DFT results

Compound; Case; Theory; Remark; Result
elementary step CH3NH* + * → CH2NH* + H* on Ru(10-15); -; rev-vdW-DF2; not checked against measurements; reaction energy (each species adsorbed separately) -0.17 eV
fluorinated wurtzite ZnO(10-10), with 11.9 F per nm²; ligand transfer F* + AlCl(CH3)2 → CH3* + AlFCl(CH3), which hands CH3 to a top Zn atom (originally bonded to 4 F and 1 O), 1.34 nm² cell; transition-state theory on RPBE//r2SCAN+rVV10; "r2SCAN+rVV10 missed its lab check on barriers; a higher saddle may lie on the way; a lower path may exist; the products lie above the transition state; the surface is metastable, as it has a lower form"; "log10 of the rate constant of crossing the barrier in s⁻¹ (from the adsorbed state, 150 °C) 1.3; log10 of the rate constant of crossing the barrier in s⁻¹ (from the adsorbed state, 250 °C) 3.5; log10 of the rate constant of crossing the barrier in s⁻¹ (from the adsorbed state, 350 °C) 5.0"
unsupported (001) nanosheet comprising 6 cationic layers of orthorhombic Pca21-HfO2; polar axis c, with 1 × (O²⁻ added on the positive face and O²⁻ taken off on the negative face) per 26 Å² cell, faces named by its polarization as cut; HSE06 on r2SCAN+rVV10 geometries; "not checked against measurements; the film left that phase as it relaxed, and what it became depends on the search; rough, as the bare film leaves this phase"; energy change from the bare film (per pair of charges put on the faces, negative if favorable) 0.000 eV
monoclinic HfO2(010) sandwiched between W(110) electrodes with 5.6 additional O atoms/nm²; "O atom (bonded to 1 Hf at 2.01 Å and 2 W at 2.02 to 2.09 Å; 2.6 Å from the defect's centre; 1.6 Å into the monoclinic HfO2(010) from the electrode's outer plane) at interstitial N (1.7 Å into the monoclinic HfO2(010) from the electrode's outer plane) in a stack"; LAK ΔSCF on r2SCAN geometries; "atoms' shifts narrowly missed their lab check; one small model of the interface; atoms move off their sites; the shift's zero is unsure by a few tenths of an eV"; core-level O 1s binding-energy shift (relative to the mean line 3 to 5.5 Å from the metal in the monoclinic HfO2(010) without the defect) -0.93 eV
dissociative attachment process e + TaCl4I → Cl + TaCl3I⁻ in the gas phase; -; PBE0-D3(BJ)//ωB97X-D3(BJ); not checked against measurements; thermochemical threshold energy at 0 K 1.61 eV
InGaZnO4 (amorphous, quench rate = 3 K/ps); "Ga atom (bonded to 4 O; 3.41 Å from the defect) at interstitial H (charge -1; as a hydroxyl; nearest metals Ga at 2.4 Å, In at 2.4 Å, Zn at 2.4 Å, In at 2.7 Å and Ga at 3.4 Å)"; r²SCAN; "such values missed their lab check; a learned potential made the glass; metals trap two of the electrons, and in HSE06 such forms are almost never as stable as charge +1; includes a lasting rearrangement of the glass"; "quadrupole coupling C_Q of ⁷¹Ga 13.1 MHz; field-gradient asymmetry η 0.66"
otherwise clean Si(001)-2×1 under −3.0% in-plane strain; "reaction SiH2* → SiH* + H* (decomposition of an adsorbed fragment; the group's H moves to a surface Si atom that is two bonds from its site) bridging the two atoms of one dimer (Si and Si), in-plane supercell area 2.22 nm²"; r2SCAN+rVV10; the path was followed in a higher electronic state; zero-point correction to the reaction energy -0.02 eV
h-BN-like GaN with 8.33% La substitution on the cation sublattice, layers constrained to be planar; epitaxially strained to the (0001) plane of the wurtzite phase at +1% biaxial strain, single Ga44La4N48 SQS; r²SCAN; not checked against measurements; "lattice constant a 3.289 Å; lattice constant c 5.258 Å"